{"formula": "Ni2Ge3O8", "sg": "C2/m, No. 12", "case": "(1 1 0) surface plane, 9.8 Å film", "xc": "DFT-PBEsol", "ionization energy [eV]": 6.04}
{"formula": "Ta2WCo12", "sg": "I4/m", "xc": "PBEsol+DMFT", "largest lasting moment of a d shell in the paramagnet [μB]": 0.381, "largest instantaneous moment of a d shell [μB]": 1.491, "mass enhancement of the quasiparticles": 1.667}
{"formula": "δ′-dititanium nitride", "sg": "I41/amd, No. 141", "case": "Bi(Ti) center, 1 in 20", "xc": "DFT-r2SCAN", "lattice constant c [Å]": 8.936, "mean distance from the doped site to its 3 nearest neighbours [Å]": 2.608, "change in volume per atom [%]": 3.602}
{"formula": "Cu3Ca2Ge", "sg": "P63/mmc, No. 194", "case": "(10-10) surface plane, 9.2 Å film", "xc": "DFT-r2SCAN", "mean distance to the nearest neighbour [Å]": 2.649, "distance between the film's outermost nuclei [Å]": 8.067, "shortest distance between two atoms [Å]": 2.446}
{"formula": "dipotassium nickel tetrafluoride", "sg": "I4/mmm, No. 139", "case": "(0 0 1) surface plane, 6.5 Å film", "xc": "LDA+U+SOC", "remark": "not the ground state", "electron affinity [eV]": 1.90}
{"formula": "Mg5SSe4", "sg": "Immm, No. 71", "xc": "DFT-PBEsol", "theoretical band gap [eV]": 1.79}
{"formula": "CaZnGe", "sg": "P63/mmc", "xc": "DFT (LDA)", "density of states within about 0.4 eV of the Fermi level [states/eV per atom]": 0.251}
{"formula": "Mo2Sn2S7Te", "sg": "Cm, No. 8", "case": "Ta(Mo) center, 1 in 6", "xc": "DFT-PBEsol", "substitution energy [eV]": -1.05}
{"formula": "AlNiCa", "sg": "Pbcm, No. 57", "case": "(0 1 0) surface plane, 11.2 Å film", "xc": "vdW-DF2", "remark": "doubtful: it includes the strain energy of another functional's geometry", "surface energy [J/m2]": 1.03}
{"formula": "gamma′-Ni3Al", "sg": "Pm-3m", "case": "Ge substituting for Al, 25% Ge", "xc": "DFT (LDA)", "density of states within about 0.4 eV of the Fermi level [states/eV per atom]": 1.022, "net spin moment of the cell [μB]": 0.000, "largest spin moment on one atom [μB]": 0.000, "spin polarisation near the Fermi level [%]": -19.58}
{"formula": "Sr2Pt2GaAl", "sg": "Ibam", "case": "(110) surface, 11.4 Å film", "xc": "DFT-r2SCAN", "mean distance to the nearest neighbour [Å]": 2.710, "distance between the film's outermost nuclei [Å]": 9.833, "shortest distance between two atoms [Å]": 2.435}
{"formula": "GaMn2V", "sg": "Fm-3m, No. 225", "case": "(1 1 0) surface plane, 8.1 Å film", "xc": "DFT (LDA)", "remark": "doubtful: it includes the strain energy of another functional's geometry", "surface energy [J/m2]": 2.50}
{"formula": "YAu3Ga2", "sg": "C2/m", "case": "(100) surface, 22.9 Å film", "xc": "DFT-PBEsol", "surface energy [J/m2]": 1.17}
{"formula": "ZrIBr2", "sg": "Ama2, No. 40", "case": "Cl(I) center, 1 in 8", "xc": "DFT (LDA)", "substitution energy [eV]": -0.78}
{"formula": "Ga3N2P", "sg": "Cm, No. 8", "case": "O(N) center (site 3 of 4), 1 in 12", "xc": "DFT-r2SCAN", "theoretical widest gap near the Fermi level [eV]": 0.249, "theoretical gap between filled and empty levels [eV]": 0.000}
{"formula": "PtPdCu2", "sg": "Fm-3m", "case": "(110) surface, 10.5 Å film", "xc": "DFT-HSE06", "remark": "doubtful: it includes the strain energy of another functional's geometry", "surface energy [J/m2]": 1.52}
{"formula": "Ti6Zr2Si7Ge", "sg": "Cm, No. 8", "case": "neutral V(Ti) center (site 4 of 5), 32-atom cell, from the pure elements", "xc": "DFT-HSE06", "remark": "doubtful: it includes the strain energy of another functional's geometry", "formation energy [eV]": 3.60}
{"formula": "InAg4Au", "sg": "C2/m, No. 12", "case": "(1 0 0) surface plane, 13.0 Å film", "xc": "r²SCAN+SOC", "work function [eV]": 4.17}
{"formula": "Nb6Ti2Zr", "sg": "C2/m, No. 12", "case": "(0 1 0) surface plane, 4.6 Å film", "xc": "DFT-r2SCAN", "theoretical band gap [eV]": 0.00}
{"formula": "NbTaN2", "sg": "P-6m2, No. 187", "case": "(11-20) surface plane, 4.4 Å film", "xc": "vdW-DF-cx", "remark": "doubtful: it includes the strain energy of another functional's geometry", "surface energy [J/m2]": 3.65}
{"formula": "RbNaO", "sg": "P4/nmm", "case": "(100) surface, 4.0 Å film", "xc": "BLYP+D3(BJ)", "remark": "doubtful: it includes the strain energy of another functional's geometry", "surface energy [J/m2]": 0.64}
{"formula": "Ca4Ir2Rh2AlGa", "sg": "C2", "xc": "PET-MAD-S 1.6 (machine-learned potential)", "transverse speed of sound in a polycrystal [km/s]": 2.424, "elastic Debye temperature [K]": 294.8}
{"formula": "Al4NiSc2Si2", "case": "(001)-cut slab, about 9 Å thick (on the ordered crystal's own axes), with Mg for the outermost Sc", "xc": "DFT-PBEsol", "remark": "doubtful", "work function [eV]": 3.31}
{"formula": "Zn2Au4LaMg", "sg": "R-3m, No. 166", "case": "(10-10) surface plane, 5.1 Å film", "xc": "DFT-HSE06", "remark": "doubtful: it includes the strain energy of another functional's geometry", "surface energy [J/m2]": 0.88}